Task: estimate the MACE-MPA-0+D3(BJ) (machine-learned potential) result for the NaMo$_{3}$Se$_{3}$(0001) surface (P6$_{3}$/m, hexagonal) (d$_{slab}$ = 11.2 Å).
Answer: γ$_{surf}$ 1.25 J/m2

Q: What does r2SCAN give for the (100) surface of Hf5ZrN6 (C2/m) (14.5 Å film)?
A: The DOS within ~0.2 eV of E$_{F}$ is 0.375 states/eV per atom.

Q: What does LAK give for a neutral hydrogen interstitial ($\mathrm{H_{i}}$) in ordered Mg$_{0.75}$Zn$_{0.25}$O (P4/mmm, tetragonal) (biaxially strained by +1.6% in the (001) plane, cell of 32 atoms)?
A: The calculated widest band gap in the vicinity of the Fermi level is 2.341 eV and the calculated E$_{LUMO}$ − E$_{HOMO}$ is 0.000 eV.

Q: What does HSEsol give for the vacancy-ordered double perovskite rubidium hexachloropalladate(111) surface (d$_{slab}$ = 22.8 Å)?
A: The ionization potential (IP) is 7.71 eV.

Q: What does PBE give for IrRu$_{2}$Fe$_{6}$Ni$_{3}$ (Cmmm, orthorhombic)?
A: The magnetization M is 1.33 μB/atom.

Task: estimate the HSE06@PBE result for the BeZn$_{2}$S$_{2}$Se(11-20) surface (P3m1, trigonal) (d$_{slab}$ = 5.6 Å).
Answer: ionization potential (IP) 6.67 eV

Q: What does PBEsol give for the CuPt-ordered In$_{0.5}$Ga$_{0.5}$Sb(11-20) surface (R3m, rhombohedral) (d$_{slab}$ = 6.7 Å)?
A: The CBM depth below vacuum is 4.61 eV.

Q: What does Stillinger-Weber (force field) give for the Zn$_{3}$SeTe$_{2}$(100) surface (Imm2, orthorhombic) (d$_{slab}$ = 8.4 Å)?
A: The γ$_{surf}$ is 0.77 J/m2.

Q: What does MACE-MPA-0 (machine-learned potential) give for AgCuAl (P3m1)?
A: The volume is 15.2 Å³/atom.

Q: What does PBE give for tantalum-site tungsten ($\mathrm{W_{Ta}}$) (site 2 of 2) in ordered Ta$_{0.5}$Nb$_{0.5}$As$_{0.25}$P$_{0.75}$ (C2, monoclinic) (substitution level 1/8) (remark: doubtful: it includes the strain energy of another functional's geometry)?
A: The substitutional energy is 1.17 eV.

Q: What does PBE give for the L12 LaPd$_{3}$(111) surface (Pm-3m, cubic) (d$_{slab}$ = 9.8 Å)?
A: The work function φ is 3.54 eV.

Q: What does PBEsol give for LaCoNi$_{4}$ (Cmmm, orthorhombic)?
A: The magnetization M is 0.42 μB/atom.

Task: estimate the LDA result for the TlGaPAs(11-20) surface (R3m, rhombohedral) (d$_{slab}$ = 4.1 Å).
Answer: ionization potential (IP) 5.30 eV

Task: estimate the PBEsol result for ordered BaCuP$_{0.5}$Sb$_{0.5}$ (P-6m2, hexagonal).
Answer: lattice constant a 4.348 Å and lattice constant c 9.385 Å

Task: estimate the LDA result for the NiAs-type titanium monosulfide(10-10) surface (d$_{slab}$ = 13.8 Å).
Answer: DOS within ~0.2 eV of E$_{F}$ 0.863 states/eV per atom

Q: What does WC give for the (100) surface of Ga3PAs2 (Pmn21) (7.9 Å film)?
A: The ionization potential (IP) is 5.11 eV.

Task: estimate the PBE+D3(BJ) result for the theta-alumina(110) surface (C2/m, monoclinic) (d$_{slab}$ = 8.6 Å).
Answer: ionization potential (IP) 6.49 eV

Q: What does PBEsol give for a two-dimensional crystal of ordered ZrS$_{1.5}$Se$_{0.5}$?
A: The lattice constant a is 3.653 Å, the cell length b is 6.326 Å, the mean distance to the closest neighbouring atom is 2.562 Å, the z$_{max}$ − z$_{min}$ of the atomic positions is 3.068 Å and the average distance d$_{avg}$ from Se to the 3 nearest atoms is 2.680 Å.

Q: What does PBE give for As substituting for S (site 1 of 2) in Mg2SSe (P3m1) (1 in 8)?
A: The calculated widest band gap in the vicinity of the Fermi level is 1.879 eV and the calculated E$_{LUMO}$ − E$_{HOMO}$ is 0.000 eV.

Q: What does PBEsol give for the RbCd$_{4}$As$_{3}$(11-20) surface (R-3m, rhombohedral) (d$_{slab}$ = 8.9 Å)?
A: The ionization potential (IP) is 4.11 eV.

Q: What does WC give for the 3C-silicon carbide(110) surface (H-capped slab of thickness 9.2 Å)?
A: The CBM depth below vacuum is 3.11 eV.

Task: estimate the PBE result for a (110) surface slab of AlAs (aluminum arsenide) (thickness ≈ 14 Å).
Answer: CBM depth below vacuum 4.37 eV

Task: estimate the PBEsol result for the (100) surface of CeNi$_{2}$B$_{2}$C (cerium nickel borocarbide) (I4/mmm, tetragonal) (d$_{slab}$ = 5.4 Å).
Answer: γ$_{surf}$ 2.32 J/m2

Q: What does PET-OMat-S (machine-learned potential) give for the Sc$_{2}$Ni$_{2}$Sn(100) surface (P4/mbm, tetragonal) (d$_{slab}$ = 3.6 Å)?
A: The γ$_{surf}$ is 1.39 J/m2.